Calculated properties

Compound & Case & Functional & Remark & Initial-state part of the Ir 4f shift (relative to interstitial Ir at charge -3) [eV] \\
\hline
beta-trisilicon tetranitride & point defect Ir(i), charge +3, atom: Ir with 6 N at 2.27 Å and 6 Si at 2.84 Å, part of the defect & r²SCAN ΔSCF & such values missed their lab check, which had only other elements; the frozen core may make Ir's shifts too large & 7.44 \\